Calculated properties

With HSE06 ΔSCF, we obtain for an O atom (bonded to 3 Hf at 2.06 to 2.22 Å; 3.3 Å from the defect's centre; 2.6 Å into the amorphous HfO2 from the interface) at an O vacancy (charge +2; 0.3 Å into the amorphous Al2O3 from the interface) in a stack of non-crystalline HfO$_2$ layer over a non-crystalline Al$_2$O$_3$ underlayer (remark: atoms' shifts narrowly missed their lab check; one small model of the interface; includes a wider rearrangement of the stack; atoms move off their sites; the defect has rebonded away from its first site; not converged with the cell's size) an O 1s chemical shift relative to the same atom in the absence of the defect of 1.30 eV.

With LAK ΔSCF on r²SCAN geometries, we obtain for an O atom (neighbours Zn at 2.08 Å (which has 4 O), In at 2.11 Å (5 O), In at 2.23 Å (6 O), In at 2.25 Å (5 O)) in a-In-Zn-O (cation ratio In:Zn = 1:1) (pristine structure from quench run 2) (remark: not checked against measurements; a learned potential made the glass) an O 1s core-level binding energy shift relative to the O average in the defect-free film of 0.37 eV.